DFT results

When Na2Os2O9 (R-3, No. 148) is calculated with DFT-r2SCAN, the density is 4.89 g/cm³, the energy above competing phases is 96 meV/atom and the cohesive energy is 4.55 eV/atom.